Calculated properties

Compound  Space group  System  Functional  Remark  Result
monoclinic zirconia  No. 14  germanium-fluorine pair (Ge_{Zr}–Fᵢ), charge 0, spin 1/2, about C1 symmetry, nucleus: O with 1 O at 2.07 Å and 3 Zr at 2.10 to 2.16 Å, 2.07 Å from the atom with the most spin  HSE06  a lower, rearranged state exists  spin-up minus spin-down p occupation in the atom's PAW sphere 0.314 electrons
N₂H₄ on Ru(0001) with 3.1 Me-amd nm⁻² preadsorbed  -  1.59 nm² cell, Me-amd: N,N'-dimethylacetamidinate  optB88-vdW//rev-vdW-DF2  the same calculation in rev-vdW-DF2 missed its lab check on clean surfaces; the clean surface's cell may differ in width  ΔΔE_ads vs. clean surface (positive = weaker binding) 0.95 eV
amorphous In-Ga oxide (In:Ga = 1:1)  -  O atom (bonded to 3 In and 1 Ga at 1.94 to 2.38 Å), defect-free, quenched sample 6  r2SCAN with semicore states  such values missed their lab check; a learned potential made the glass  ¹⁷O quadrupolar coupling constant C_Q -2.01 MHz
Ge (germanium)  -  zinc in an interstitial position (Znᵢ), at the measured lattice, charge +1, spin 1/2, about Td symmetry, nucleus: Ge with 4 Ge at 2.44 to 2.45 Å, 10.11 Å from the atom with the most spin, mean of 12 alike  PBEsol on HSE06 geometries  probably depends on the cell's size  Voronoi spin population of the atom 0.005 electrons
diamond cubic Si  Fd-3m  S on Si's site, neutral  r2SCAN + T-matrix and Boltzmann transport  this method missed its lab check; rough, as its electronic state depends on the k-points; sensitive to a small gap between the defect's levels  number density of defects degrading the 300 K lattice thermal conductivity by 10% 2.2e+18 cm⁻³; number density of defects degrading the 300 K lattice thermal conductivity by 50% 4.1e+19 cm⁻³
amorphous In-Ga-Zn-O (In:Ga:Zn = 1:2:1)  -  O atom (neighbours In at 2.12 Å (which has 5 O), In at 2.18 Å (5 O), In at 2.19 Å (5 O), In at 2.23 Å (6 O); 2.71 Å from the defect) at an O vacancy (charge +2; the missing O was bonded to 2 In, 1 Ga and 1 Zn; nearest metals In at 2.3 Å, In at 2.5 Å, Ga at 2.5 Å, Zn at 2.5 Å and In at 3.3 Å)  r2SCAN  not checked against measurements; a learned potential made the glass; without the cell's charged background, about 0.2 eV higher per unit of positive charge; with the core hole its sign may differ  initial-state O 1s core-level shift (CLS) from the mean O binding energy in the defect-free film 0.76 eV; O 1s binding energy shift in the initial-state approximation, relative to the same atom without the defect 0.75 eV
3C-SiC  F-43m  C on Si's site next to interstitial H, 3C polytype, charge +1, C3v symmetry, local vibrational mode: the 2nd highest of 4, 2-fold degenerate  PBEsol at r2SCAN's lattice  may lie within the host's longitudinal optical band  vibrational wavenumber in the harmonic approximation using a cell with 90 sites and a single k point 1009 cm⁻¹
AlN (aluminum nitride)  -  silicon-nitrogen pair (Si_{Al}–Nᵢ), charge -1, spin 1/2, about C1 symmetry, nucleus: Si with 4 N at 1.71 to 1.85 Å, part of the defect and with the most spin  PBEsol on HSE06 geometries  this charge is never the stable one; the isotropic part lacks core polarization  ²⁹Si isotropic hf coupling (A_xx + A_yy + A_zz)/3 -315 MHz; ²⁹Si anisotropic HFCC A_aniso (A∥ = A_iso + 2A_aniso) -24.7 MHz
WS2  -  recoiling W atom, 2H polytype, bonded to 6 S, 150-atom cell at 0 K, at r2SCAN+rVV10's lattice, kicked along [-0.32 1 -0.68 -0.47], 16° from pointing at a bonded neighbour, on a line that passes 0.7 Å from the S atom 2.3 Å ahead, one trajectory after a recoil of 18.8 eV  r2SCAN molecular dynamics  -  potential energy relative to the perfect crystal at 92.91 fs 13.31 eV; potential energy relative to the perfect crystal at 139.53 fs 15.17 eV; potential energy relative to the perfect crystal at 213.15 fs 14.11 eV; potential energy relative to the perfect crystal at 314.17 fs 13.86 eV; potential energy relative to the perfect crystal at 473.04 fs 13.30 eV; potential energy relative to the perfect crystal at 706.6 fs 12.36 eV
the aqueous cleavage of the B-O bond of B(OH)2-OSi(OH)3 (a cluster model of borosilicate glass) by H3PO4 with H3O⁺  -  3 further explicit waters, etchant at 1 mol/L, its parts already together, associative path  ωB97M-V/SMD//B3LYP-D4  this method missed its lab check  electronic energy of the product complex relative to the isolated reactants -35.6 kJ/mol
the reaction Ru(CO)5* → Ru(CO)4* + CO* on Al-terminated RuAl(100) precovered with 5.0 C2H5 per nm²  -  1.61 nm² cell  harmonic transition-state theory on RPBE//rev-vdW-DF2  may be too fast, as any rise to the separated fragments isn't counted  log10 of the reactive sticking probability at 300 °C, assuming no blocking by the layer -39.6
AsGaIn≡As• near Al₂O₃ on As-terminated In₀.₅Ga₀.₅As(001)  -  1.4 Å into the In0.5Ga0.5As from interface 2, the lower As-terminated (001) face of In0.5Ga0.5As against Al2O3, total charge 0, reaction: As-H → H in one of that atom's back bonds  HISS  one path at one site in one model; the bonds that change differ from those named; not checked against measurements  energy of the transition state relative to the neutral passivated site alone 1.19 eV; energy of the final state relative to the neutral passivated site alone -0.48 eV
the reaction CoH(PF3)4* → Co(PF3)4* + H* on Co(0001)  -  -  rev-vdW-DF2  this method missed its lab check; it probably has a faster way to split  E_a from the adsorbed reactant 0.32 eV; E_a,app (from the gas-phase reactant) -0.24 eV
MoS2  P63/mmc  2H polytype, in tension along [10-10], other stresses relaxed  r2SCAN+rVV10  -  initial modulus of elasticity 215 GPa
OsSi  Pm-3m  free-standing 1.52 nm diameter [100] nanowire, 42 atoms per repeat, as Os21Si21  r2SCAN  -  mean bond-length relaxation (d_relaxed − d_ideal)/d_ideal from the ideal cut -0.8 %; largest center-to-center distance between atoms across the nanowire 14.6 Å
Cu at the Σ19 (331)[1-10] symmetric tilt CSL boundary in fcc Al  -  interstitial, 5.75 solute atoms per nm²  r2SCAN  -  nearest-neighbour Cu–Al spacing (minimum) 2.42 Å; nearest-neighbour Cu–Cu spacing (minimum) 2.82 Å; Δδ_n (normal expansion, relative to clean GB) 0.53 Å
monoclinic hafnium oxide  No. 14  vanadium atom occupying a hafnium lattice site, charge -2, spin 3/2, about C1 symmetry, nucleus: O with 2 Hf at 1.96 to 2.06 Å and 1 V at 2.04 Å, 2.04 Å from the atom with the most spin  HSE06  -  ¹⁷O principal hyperfine coupling constant (smallest in magnitude) 1.87 MHz; ¹⁷O principal hyperfine coupling constant (middle by magnitude) 3.46 MHz; ¹⁷O principal hyperfine coupling constant (largest in magnitude) 4.21 MHz; A_iso^core(¹⁷O) -0.02 MHz
adsorbed Ti(CH₃)₂ on Si/Ti-terminated Ti₅Si₃(0001)  -  -  rev-vdW-DF2  the program warned about an electronic state  smallest bond length between Ti of the adsorbate and Si of the surface 2.54 Å; shortest titanium-titanium bond from adsorbate to surface 2.60 Å; smallest bond length between C of the adsorbate and Ti of the surface 2.37 Å; longest Ti-C bond length in the adsorbate 2.21 Å; longest C-H bond length in the adsorbate 1.12 Å
GaN (gallium nitride)  -  arsenic-manganese pair (AsN–MnGa), charge -1, spin 5/2, about C3v symmetry, nucleus: Ga with 3 N at 1.94 to 1.95 Å and 1 As at 2.25 Å, 3.84 Å from the atom with the most spin, mean of 3 alike  HSE06  the isotropic part lacks core polarization  principal value of A(⁶⁹Ga) closest to zero 8.61 MHz; middle principal value of A(⁶⁹Ga) by magnitude 9.22 MHz; ⁶⁹Ga principal hyperfine coupling constant (largest in magnitude) 11.2 MHz
solid Fe(C13H21)(P5) (C13H21 has SMILES CC(C)(C)c1cc[c-](C(C)(C)C)c1)  -  molecular crystal, space group Pca21, 4 formula units per primitive cell, an ordered model of a disordered crystal  rev-vdW-DF2  this method missed its lab check on differences between like compounds; this functional's sublimation energies depend on the pseudopotentials  sublimation energy excluding zero-point and thermal contributions 126.6 kJ/mol; subl. enthalpy (298 K, ΔE_static − 2RT approximation) 121.6 kJ/mol; crystal dissociation energy into unrelaxed monomers 128.1 kJ/mol; intramolecular energy change on going from the crystal conformation to the relaxed gas-phase conformation -1.5 kJ/mol
gas-phase dissociative ionization e⁻ + Cu(MeCp)2 → Cu(MeCp) + MeCp⁺ + 2 e⁻  -  -  PBE0-D3(BJ)//ωB97X-D3(BJ)  not checked against measurements; a ground state's spin is unsure  thermochemical threshold at 0 K 10.11 eV
am-Ga₂O₃  -  O atom (bonded to 3 Ga; 3.82 Å from the defect) at interstitial H (charge +1; as a hydroxyl; nearest metals Ga at 2.4 Å, Ga at 2.5 Å, Ga at 3.0 Å, Ga at 3.1 Å and Ga at 3.2 Å)  r2SCAN  not checked against measurements; a learned potential made the glass; without the cell's charged background, about 0.2 eV higher per unit of positive charge; with the core hole its sign may differ  initial-state O 1s core-level shift (CLS) from the mean O binding energy in the defect-free film 0.49 eV; O 1s binding energy shift in the initial-state approximation, relative to the same atom without the defect -0.03 eV
amorphous Ga-Zn oxide (Ga:Zn = 1:1)  -  Zn atom (bonded to 4 O at 1.94 to 2.17 Å), defect-free, quenched sample 8  r2SCAN with semicore states  such values missed their lab check; a learned potential made the glass  zinc-67 quadrupolar coupling C_Q 23.1 MHz
Al₃Sc (scandium trialuminide)  No. 221  L12 structure, under a constant hydrostatic tension of 2 GPa, in tension along [100], other stresses relaxed, stress and strain counted from the hydrostatic state  PBEsol  past the first instability in r2SCAN  true stress in tension at 27.5% strain 16.5 GPa; true stress in tension at 30% strain 16.4 GPa; true stress in tension at 32.5% strain 16.2 GPa; true stress in tension at 35% strain 15.9 GPa
gas-phase protolytic ligand exchange between InCl₃ and CH₃C(O)OH forming In(CH₃C(O)O)Cl₂ and HCl  -  -  ωB97X-D3(BJ)  -  ΔS_r(T = 298 K, P = 1 bar) -26.6 J/(mol K); zero-point energy correction to the reaction enthalpy -11.6 kJ/mol
F atom in an interstitial site at the Σ5 (310) symmetric tilt grain boundary with tilt axis [001] in fluorite CoSi₂  -  one solute atom per 0.89 nm²  PBEsol  not checked against measurements  segregation energy from its most stable form, which pushes one Co off its site into an interstice, in bulk CoSi2 (negative if bound) (most stable site) -1.29 eV
aqueous-phase attack of the HF₂⁻ ion that cleaves the Si–N bond of Si(NHSiH₃)F₂-NHSiH₃ (a cluster representing silicon nitride)  -  3 further explicit waters, etchant at 1 mol/L, associative path  r2SCAN-D4/SMD//B3LYP-D4  this method missed its lab check; ωB97M-V's Si-N barriers are far below those from measured etch rates  Gibbs free energy of activation ΔG‡ at 25 °C for the greatest climb from the reactants or any previously reached minimum 29.2 kJ/mol; log10 of the Eyring rate constant per bond (s⁻¹) at 25 °C and 1 M etchant 7.7
an intermediate of the gas-phase protolysis PtF5I + HI → PtF4I2 + HF  -  triplet, whose only reacting bonds are the old Pt-F and the new H-F  ωB97X-D3(BJ)  -  ΔS with respect to the free reactants at 298 K and 1 bar -119.3 J/(mol K); F–I bond length for the shorter additional bond between the two reactants 2.42 Å; MBO(F–I) for the shorter additional inter-reactant bond 0.32; length of the longer additional bond between the reactants (F-I) 2.44 Å; F-I Mayer bond index for the longer of the additional bonds between the reactant fragments 0.30; total Hirshfeld charge of the reactant 1 fragment -0.60 e
solid Sm(diglyme)(hfac)3  -  molecular crystal, space group P21/c, 4 formula units per primitive cell, an ordered model of a disordered crystal  rev-vdW-DF2  -  density ρ 2.024 g/cc; cell edge length parallel to the unique axis 15.537 Å
h-boron nitride  No. 194  copper in an interstitial position (Cuᵢ), with the pure elements as reservoirs  HSE06  a lower state may be missing; not checked against measurements  formation energy for E_F in the middle of the band gap 3.12 eV; thermodynamically stable charge state at E_F = E_VBM + E_g/2 1 e; formation energy at the VBM for charge state +1 0.36 eV; formation energy at the VBM for charge state 0 4.73 eV; formation energy at the VBM for charge state -1 9.28 eV
CaTiO₃ in the perovskite structure with 4 Nd and 4 Al substituting for Ca and Ti, respectively, per 8 f.u.  -  one quasi-random cell, stress-free, space group P1, pseudocubic axes a ≤ b ≤ c  LDA  not checked against measurements; the perovskite cell's tilts and polarity may come from its cation order; includes local shifts around the defects  average Ti polar off-centering along a 0.003 Å; average polar displacement of Ti along b 0.024 Å; mean Ti polar displacement along the c axis 0.012 Å
O_i point defect near the interface of a-HfO₂ on a-InGaZnO₄  -  5.5 Å into the amorphous HfO2 from interface 2, bonded to 2 Hf + 1 O at charge +2, bonded to 3 Hf at charge -2  r2SCAN  one site in one model; the defect moves or rebonds away from this site; not converged with the cell's size; its depth differs with its charge; the same calculation in HSE06 missed its lab check  U_eff = E(q+1) + E(q−1) − 2E(q) at q = -1 -0.35 eV